{"formula": "Cu2FeSnS4", "sg": "P-42m, no. 111", "xc": "r2SCAN+U and PBEsol+U", "remark": "signs depend on the cell's orientation", "piezoelectric stress coefficient e14 [C/m2]": -0.11, "piezoelectric stress coefficient e36 [C/m2]": -0.13}
{"formula": "Cu2ScCrO4", "sg": "P-3m1", "case": "at 300 K", "xc": "r2SCAN+U", "a-axis lattice thermal conductivity [W m⁻¹ K⁻¹]": 28, "κL along b [W m⁻¹ K⁻¹]": 28, "LTC along the c-axis [W m⁻¹ K⁻¹]": 42}
{"formula": "ordered Mg0.75Cd0.25Se", "sg": "P-43m, no. 215", "xc": "DFT (r2SCAN)", "remark": "signs depend on the cell's orientation", "d14 (SHG) [pm/V]": 7.18}
{"formula": "Ag2HfF6", "sg": "P-62m", "xc": "DFT (r2SCAN)", "strongest IR peak position [cm^-1]": 296, "absolute infrared intensity of the most intense band [km/mol]": 658, "total IR intensity [km/mol]": 2035, "highest polar longitudinal optical phonon frequency [cm^-1]": 475}
{"formula": "InS", "sg": "R-3m", "xc": "HSE06+SOC", "undoped electrical conductivity over relaxation time at 900 K [×10¹⁸ per Ω m s]": 0.00021}
{"formula": "C6H8AgIN2", "sg": "P-1", "xc": "hybrid DFT (HSE06)", "ε_inf": 3.19, "index of refraction": 1.79, "Δn": 0.170, "normal-incidence reflectance below the band gap": 0.080, "electronic polarizability [Å³ per formula unit]": 20.8}
{"formula": "AgSc5Te8", "sg": "F-43m, no. 216", "xc": "r2SCAN+rVV10", "avg. on-site spring constant k of Ag [N/m]": 60, "avg. on-site spring constant k of Sc [N/m]": 102, "avg. on-site spring constant k of Te [N/m]": 92}
{"formula": "Ca6ZrSe8", "sg": "Fm-3m, no. 225", "case": "at 300 K", "xc": "r2SCAN+rVV10", "frequency at 50% cumulative lattice thermal conductivity for 100 nm grains [cm^-1]": 79, "frequency at 90% cumulative lattice thermal conductivity for 100 nm grains [cm^-1]": 170}
{"formula": "CuNiV4O12", "sg": "C2", "case": "at 300 K", "xc": "r2SCAN+U", "third- to second-order force ratio F3/F2 in percent at classical thermal displacements": 16, "four-phonon scattering as a percentage of all scattering of heat-carrying phonons": 23, "coherence contribution to lattice thermal conductivity in percent": 25}
{"formula": "ZnSnF6", "sg": "R-3, no. 148", "case": "CB electrons", "xc": "HSE06+SOC", "Seebeck coefficient α for a doping density of 1e+18/cm³ at 300 K [μV K⁻¹]": -414, "Seebeck coefficient α for a doping density of 1e+19/cm³ at 300 K [μV K⁻¹]": -222, "Seebeck coefficient α for a doping density of 1e+20/cm³ at 300 K [μV K⁻¹]": -73}
{"formula": "Sr2Cu2ZnO2Se2", "sg": "I4/mmm", "case": "electrons", "xc": "r2SCAN+SOC", "peak τ-scaled power factor σS²/τ at 300 K [×10¹⁰ W/(m K² s)]": 1.7, "peak τ-scaled power factor σS²/τ at 600 K [×10¹⁰ W/(m K² s)]": 4.7, "peak τ-scaled power factor σS²/τ at 900 K [×10¹⁰ W/(m K² s)]": 8.5}
{"formula": "ZnIn2Te2S2", "sg": "P1, no. 1", "case": "CB electrons", "xc": "HSE06+SOC", "Seebeck coefficient α for a doping density of 1e+18/cm³ at 900 K [μV K⁻¹]": -435, "Seebeck coefficient α for a doping density of 1e+19/cm³ at 900 K [μV K⁻¹]": -247, "Seebeck coefficient α for a doping density of 1e+20/cm³ at 900 K [μV K⁻¹]": -128}
{"formula": "Sr(SCN)2", "sg": "C2/c, no. 15", "case": "CB electrons", "xc": "HSE06+SOC", "Seebeck coefficient α for a doping density of 1e+18/cm³ at 600 K [μV K⁻¹]": -763, "Seebeck coefficient α for a doping density of 1e+19/cm³ at 600 K [μV K⁻¹]": -565, "Seebeck coefficient α for a doping density of 1e+20/cm³ at 600 K [μV K⁻¹]": -366, "Seebeck coefficient α for a doping density of 1e+21/cm³ at 600 K [μV K⁻¹]": -167}
{"formula": "BaSrMgAsP", "sg": "Cmc21, no. 36", "case": "CB electrons", "xc": "r2SCAN+SOC", "largest ratio of power factor to scattering time at 600 K with a thermopower of at least 100 μV/K in magnitude [×10¹⁰ W/(m K² s)]": 10, "largest ratio of power factor to scattering time at 900 K with a thermopower of at least 100 μV/K in magnitude [×10¹⁰ W/(m K² s)]": 22}
{"formula": "CaBiO(CO3)F", "sg": "Pcca, no. 54", "case": "CB electrons", "xc": "r2SCAN+SOC", "Seebeck coefficient α for a doping density of 1e+18/cm³ at 900 K [μV K⁻¹]": -624, "Seebeck coefficient α for a doping density of 1e+19/cm³ at 900 K [μV K⁻¹]": -426, "Seebeck coefficient α for a doping density of 1e+20/cm³ at 900 K [μV K⁻¹]": -234, "Seebeck coefficient α for a doping density of 1e+21/cm³ at 900 K [μV K⁻¹]": -76}
{"formula": "Sr2Zn2As3", "sg": "C2/m", "case": "at 300 K", "xc": "DFT (r2SCAN)", "intragrain lattice thermal conductivity along a for a grain size of 100 nm [W m⁻¹ K⁻¹]": 1.4, "lattice contribution to the thermal conductivity along b within one grain of size 100 nm [W m⁻¹ K⁻¹]": 2.2, "κL along c in a single 100 nm grain [W m⁻¹ K⁻¹]": 1.5}
{"formula": "ZnNiP2O7", "sg": "P-1", "case": "at 600 K", "xc": "r2SCAN+U", "third- to second-order force ratio F3/F2 in percent at classical thermal displacements": 18, "four-phonon scattering as a percentage of all scattering of heat-carrying phonons": 16, "coherence contribution to lattice thermal conductivity in percent": 29}
{"formula": "AgNO3", "sg": "R3c", "xc": "DFT (r2SCAN)", "remark": "signs depend on the cell's orientation", "Pockels coefficient r13 [pm/V]": 8.17, "Pockels coefficient r33 [pm/V]": 3.08, "Pockels coefficient r51 [pm/V]": -2.76, "Pockels coefficient r22 [pm/V]": 2.19}
{"formula": "Ba3SeS2", "sg": "P-3m1, no. 164", "case": "at 300 K", "xc": "r2SCAN+rVV10", "median MFP of heat-carrying phonons [nm]": 37, "median vg of heat-carrying phonons [km s⁻¹]": 1.9, "κ-weighted median phonon relaxation time [ps]": 17}
{"formula": "Sr2CuO3", "sg": "Immm, no. 71", "xc": "DFT (r2SCAN)", "pressure coefficient dω/dp of the highest optical phonon [cm-1/GPa]": 8.9, "mode Grüneisen parameter of the highest-frequency phonon": 1.78, "lowest Grüneisen parameter among modes from 50 cm-1 upward": 0.97, "modulus of volume elasticity [GPa]": 106}
{"formula": "Ba3TeO6", "sg": "R-3, no. 148", "xc": "DFT (r2SCAN)", "Ba RMS displacement per axis at 298 K [Å]": 0.097, "Te RMS displacement per axis at 298 K [Å]": 0.078, "O RMS displacement per axis at 298 K [Å]": 0.110}
{"formula": "La2AgS4", "sg": "P21/c, no. 14", "case": "at 300 K", "xc": "DFT (r2SCAN)", "a-axis lattice thermal conductivity [W m⁻¹ K⁻¹]": 0.61, "κL along b [W m⁻¹ K⁻¹]": 0.61, "LTC along the c-axis [W m⁻¹ K⁻¹]": 0.66}
{"formula": "beta-TeI", "sg": "C2/m, no. 12", "case": "at 600 K", "xc": "r2SCAN+rVV10", "frequency at 50% cumulative lattice thermal conductivity [cm^-1]": 31, "frequency at 90% cumulative lattice thermal conductivity [cm^-1]": 127}
{"formula": "MgAl6O10", "sg": "Cm, no. 8", "xc": "DFT (r2SCAN)", "strongest IR peak position [cm^-1]": 510, "absolute infrared intensity of the most intense band [km/mol]": 979, "total IR intensity [km/mol]": 12662, "highest polar longitudinal optical phonon frequency [cm^-1]": 925}
{"formula": "CsCl-type RhAl", "xc": "DFT (r2SCAN)", "ω_max [cm^-1]": 411, "mean vibrational frequency [cm^-1]": 239, "Debye temp. (from avg. phonon frequency) [K]": 458, "max. phononic bandgap width [cm^-1]": 37, "zero-point energy (ZPE) [meV/atom]": 44.4, "constant-volume specific heat capacity at 298 K [J/(g K)]": 0.341}
{"formula": "stannite Cu2MgSnS4", "xc": "r2SCAN+SOC", "remark": "The undoped crystal's own electrons and holes change the coefficient by 10 μV/K or more up to 10¹⁸ per cm³ at 600 K and up to 10¹⁹ at 900 K, and the second set's often at heavier doping and lower temperature too. Those values, of which some even have their sign reversed, hang on the gap, and on giving electrons and holes the same relaxation time. r2SCAN usually makes a gap too narrow. HSE06 gives these bands a gap of 1.47 eV", "intrinsic a-axis conductivity per unit relaxation time (σa/τ) at T = 300 K [×10¹⁸ per Ω m s]": 1.4e-05, "intrinsic a-axis conductivity per unit relaxation time (σa/τ) at T = 600 K [×10¹⁸ per Ω m s]": 0.015, "intrinsic a-axis conductivity per unit relaxation time (σa/τ) at T = 900 K [×10¹⁸ per Ω m s]": 0.20, "conductivity-to-relaxation-time ratio (undoped, c direction, 300 K) [×10¹⁸ per Ω m s]": 1.4e-05, "conductivity-to-relaxation-time ratio (undoped, c direction, 600 K) [×10¹⁸ per Ω m s]": 0.015, "conductivity-to-relaxation-time ratio (undoped, c direction, 900 K) [×10¹⁸ per Ω m s]": 0.20}
{"formula": "MnAsS4", "sg": "C2/m, no. 12", "case": "at 600 K", "xc": "r2SCAN+rVV10", "remark": "metallic, and in good metals electrons carry most of the heat; the lattice part leaves out scattering by electrons, so may be too high", "intragrain lattice thermal conductivity along a for a grain size of 100 nm [W m⁻¹ K⁻¹]": 0.77, "lattice contribution to the thermal conductivity along b within one grain of size 100 nm [W m⁻¹ K⁻¹]": 7.4, "κL along c in a single 100 nm grain [W m⁻¹ K⁻¹]": 7.3}
{"formula": "InSnMoO6", "sg": "P42nm, no. 102", "case": "at 600 K", "xc": "r2SCAN+U", "a-axis lattice thermal conductivity [W m⁻¹ K⁻¹]": 7.4, "κL along b [W m⁻¹ K⁻¹]": 7.4, "LTC along the c-axis [W m⁻¹ K⁻¹]": 8.2}
{"formula": "Sr2Hf3O8", "sg": "C2/m, no. 12", "case": "positive charge carriers (holes)", "xc": "r2SCAN+SOC", "Seebeck coefficient α for a doping density of 1e+18/cm³ at 300 K [μV K⁻¹]": 695, "Seebeck coefficient α for a doping density of 1e+19/cm³ at 300 K [μV K⁻¹]": 497, "Seebeck coefficient α for a doping density of 1e+20/cm³ at 300 K [μV K⁻¹]": 300, "Seebeck coefficient α for a doping density of 1e+21/cm³ at 300 K [μV K⁻¹]": 116}
{"formula": "LiGa", "sg": "Fd-3m", "xc": "DFT (r2SCAN)", "intraband plasma frequency Ωp [eV]": 2.0, "vF,rms [×10⁶ m/s]": 0.45, "ħω_ln [meV]": 14, "α²F(ω)/ω-weighted RMS phonon energy [meV]": 21, "electron-phonon coupling constant λ times mean square phonon energy [meV²]": 100, "phonon energy ħω where cumulative λ(ω) reaches λ/2 [meV]": 19}
{"formula": "Mg3HgS4", "sg": "Pmn21", "xc": "DFT (r2SCAN)", "one-dimensional root-mean-square displacement of magnesium at 0 K [pm]": 6.0, "one-dimensional root-mean-square displacement of magnesium at 300 K [pm]": 11.6, "one-dimensional root-mean-square displacement of sulfur at 0 K [pm]": 5.4, "one-dimensional root-mean-square displacement of sulfur at 300 K [pm]": 10.9, "one-dimensional root-mean-square displacement of mercury at 0 K [pm]": 4.4, "one-dimensional root-mean-square displacement of mercury at 300 K [pm]": 14.7}
{"formula": "LiBeBO3", "sg": "P-1, no. 2", "xc": "DFT (r2SCAN)", "ω_max [cm^-1]": 1508, "frequency of the highest longitudinal optical (LO) mode at the Γ point [cm^-1]": 1508, "mean vibrational frequency [cm^-1]": 605, "Debye temp. (from avg. phonon frequency) [K]": 1160, "max. phononic bandgap width [cm^-1]": 140, "zero-point energy (ZPE) [meV/atom]": 112.4}